Calculated properties

At the r²SCAN level, the (11-20) surface of SrPtGa [P-6m2] (6.5 Å film) shows an E_vac − EF of 3.23 eV.
At the HSE06 level, a neutral Zn vacancy in LaZnSi [I-4m2] (30-atom cell) shows a DOS within ~0.4 eV of EF of 0.449 states/eV per atom.